{"formula": "Mg1 O10 V5", "sg": "P1", "xc": "r2SCAN+U", "mean atomic volume [Å³ per atom]": 10.9}
{"formula": "KMo3Se3", "sg": "P63/m", "xc": "DFT (r2SCAN)", "incompressibility [GPa]": 35}